First-principles data

crystal & space group & system & theory & remark & result \\
\hline
BaAsH & P21/m & - & DFT-PBEsol & - & orientationally averaged effective hole mass (harmonic average) 0.262 m0; Hill-averaged shear modulus G$_H$ 17.92 GPa; VRH-averaged elastic modulus E 45.40 GPa; ν$_{VRH}$ 0.267; longitudinal sound velocity v$_l$ (polycrystalline) 3.459 km s⁻¹ \\
LaScPt$_2$Zn & I-4m2, #119 & - & DFT-HSE06 & - & mean density of states in a window of roughly ±0.2 eV centred on E$_F$ 0.517 states/eV per atom \\
TiPt$_5$ & Cmmm, #65 & - & DFT (LDA) & - & mean density of states in a window of roughly ±0.2 eV centred on E$_F$ 0.832 states/eV per atom \\
KO$_8$ & I4mm, #107 & - & r2SCAN+D4 & - & mean density of states in a window of roughly ±0.2 eV centred on E$_F$ 0.384 states/eV per atom \\
SrCo$_2$Si$_2$ & I4/mmm, #139 & same cell size and shape as SrCo$_2$Ge$_2$ & SevenNet-l3i5 (machine-learned potential) & - & min. optical phonon freq. at Γ (imag. as negative) 112.0 cm^-1 \\
chalcopyrite MgGeP$_2$ & - & -2% (100) biaxial strain & r2SCAN+D3(BJ)-ATM & - & mean atomic volume 21.3 Å^3/atom \\
NaAgCdSnS$_4$ & I-4, #82 & same cell size and shape as NaAgZnSnS$_4$ & DFT-PBEsol & doubtful & static dielectric constant κ 9.2 \\
Mg2Zn2Se3Te & R3m & - & DFT-PBEsol & - & formation energy per atom -0.86 eV/atom \\
ordered Fe$_3$Sn$_{0.5}$Ge$_{0.5}$ & P4/mmm, #123 & - & MACE-MPA-0 (machine-learned potential) & - & formation energy per atom 0.02 eV/atom \\
CaIn3Pd4 & Im-3m & - & mBEEF & doubtful & ΔE$_{mix}$ vs. Pm-3m CaPd and Pm-3m InPd -25.22 meV per atom \\
ordered Mg$_{0.5}$Zn$_{0.5}$Rh & Fm-3m, #225 & same cell size and shape as MgRh$_2$Si & DFT-r2SCAN & - & mean density of states in a window of roughly ±0.2 eV centred on E$_F$ 0.553 states/eV per atom; average Fermi velocity 6.299 10⁵ m/s; free-carrier plasma energy averaged over all directions 7.294 eV; orientation-averaged ρλ product 7.261 10⁻¹⁶ Ω m² \\
ordered Mg$_{0.25}$Cd$_{0.75}$S & P-43m, #215 & - & DFT-r2SCAN & - & a 5.822 angstrom; crystallographic density D$_x$ 4.121 g/cm^3; mean nearest-neighbour distance 2.489 angstrom \\
BaZn$_3$In & I4mm, #107 & - & SevenNet-l3i5 (machine-learned potential) & without LO-TO splitting & highest optical phonon frequency at Γ 130 cm^-1 \\
LuCoC$_2$ & Amm2, #38 & sheared by +1.5% between the [001] and [010] axes & DFT-HSE06 & - & mean density of states in a window of roughly ±0.2 eV centred on E$_F$ 0.172 states/eV per atom; energy difference ΔE with respect to the unstrained lattice 1.232 meV per atom; shear stress 2.324 GPa \\
CsCl-type RuSi & - & [111] axis strained uniaxially by -1.2% & DFT-PBEsol & - & mean atomic volume 12.3 Å^3/atom \\
MgCdZnSe$_3$ & Cm, #8 & - & r2SCAN+D3(BJ) & - & calculated energy gap 1.92 eV \\